## theta-aluminium oxide, Si_{Al} defect, charge 0, spin 1/2, on the Al site with 4 O at a mean 1.77 Å, about C1 symmetry, nucleus: O with 1 Si at 1.69 Å and 2 Al at 1.88 to 1.92 Å, 1.69 Å from the atom with the most spin
r²SCAN on HSE06 geometries results
remark: this charge is never the stable one; in a test radical the isotropic part was over 25% off the all-electron value
¹⁷O A_iso: -120 MHz
¹⁷O dipolar hyperfine coupling T (A∥ = a_iso + 2T): -9.47 MHz

## m-hafnium dioxide, Rh_{Hf} defect, charge +1, spin 1, about C1 symmetry, nucleus: O with 1 Rh at 2.03 Å and 3 Hf at 2.17 to 2.30 Å, 2.03 Å from the atom with the most spin
DD-PBE0 on HSE06 geometries results
¹⁷O A_iso: 0.27 MHz
¹⁷O dipolar hyperfine coupling T (A∥ = a_iso + 2T): 2.54 MHz
¹⁷O quadrupole coupling constant: -4.54 MHz
local spin population from Voronoi analysis: 0.038 electrons

## monoclinic zirconium oxide (space group P2₁/c), N_{O}-Sr_{Zr} complex, charge +2, spin 1/2, on the O site with 3 Zr at a mean 2.09 Å, about C1 symmetry, nucleus: O with 4 Zr at 2.13 to 2.28 Å, 2.55 Å from the atom with the most spin
HSE06 results
¹⁷O A_iso: -9.31 MHz
¹⁷O dipolar hyperfine coupling T (A∥ = a_iso + 2T): -3.26 MHz
¹⁷O quadrupole coupling constant: -1.05 MHz
nuclear quadrupole coupling asymmetry η: 0.46
local spin population from Voronoi analysis: 0.018 electrons
local s-channel spin population (PAW-sphere projection): 0.001 electrons

## HfZrO4 (space group Pc), Al on Hf's site next to Ga on Hf's site, polar orthorhombic phase, Hf and Zr in alternate (001) planes, charge -1, spin 1/2, about C1 symmetry, nucleus: O with 1 Al at 1.85 Å and 1 Zr at 2.22 Å, with the most spin
PBEsol on HSE06 geometries results
remark: this charge is never the stable one
¹⁷O A_iso: -28.7 MHz
¹⁷O dipolar hyperfine coupling T (A∥ = a_iso + 2T): -92.2 MHz
¹⁷O quadrupole coupling constant: -9.30 MHz
local spin population from Voronoi analysis: 0.605 electrons

## β-gallia, Li_{Ga}-Vac_{O} complex, charge -1, spin 1/2, on the O site with 3 Ga at a mean 1.91 Å and the Ga site with 6 O at a mean 2.00 Å, about C1 symmetry, nucleus: O with 3 Ga at 1.85 to 1.91 Å, 3.45 Å from the atom with the most spin
PBEsol on HSE06 geometries results
remark: this charge is never the stable one
¹⁷O A_iso: -15.3 MHz
¹⁷O dipolar hyperfine coupling T (A∥ = a_iso + 2T): -2.15 MHz
¹⁷O quadrupole coupling constant: 6.81 MHz
local spin population from Voronoi analysis: 0.019 electrons